DFT results

V2CrMo (space group P4/mmm)
functional: HISS
volume per atom: 13 Å3/atom

NbWAl2Rh2 (space group Imm2)
functional: DFT-PBEsol
volume per atom: 15 Å3/atom